Calculated properties

Formula, Space group, Case, Method, Remark, Surface energy σ [J/m2]
Hf3SiC, Cmcm, (130) surface, r2SCAN, -, 1.9
Cu3Er3Sb4 (211), "I-43d, no. 220", -, r2SCAN, may be polar, 1.1
AgCaP (11-23), "P63/mmc, no. 194", -, r2SCAN, -, 0.9
RuMn3Y2Ge4 (104), "P-4m2, no. 115", -, r2SCAN, -, 1.3
Ti2MnZnO6 (0001), "R3, no. 146", -, r2SCAN+U, -, 0.8
4H-barium ruthenate (10-12), "P63/mmc, no. 194", -, r2SCAN, -, 1.1
La2Te5 (010), "Cmcm, no. 63", -, r2SCAN+rVV10, -, 0.2
AlCo5Fe2 (031), "Pbam, no. 55", -, r2SCAN, -, 2.5
Th5CSb3 (11-22), "P63/mcm, no. 193", -, r2SCAN, -, 1.1
Pd3Sb (001), "Pmmn, no. 59", -, r2SCAN, -, 0.9
Sr3BiN, Pm-3m, (211) surface, r2SCAN, -, 0.8
Ba2BiTaO6, R-3, (0001) surface, r2SCAN+rVV10, -, 0.9
Zn3K2S4 (001), "Ibam, no. 72", -, r2SCAN+rVV10, may be polar, 1.2
Bi2InNa3 (21-1), "P21/c, no. 14", -, r2SCAN+rVV10, -, 0.4
In5RuY (001), "P4/mmm, no. 123", -, r2SCAN, -, 1.0
Ni2ThP2 (100), "P4/nmm, no. 129", ISPIN = 1, r2SCAN, -, 1.2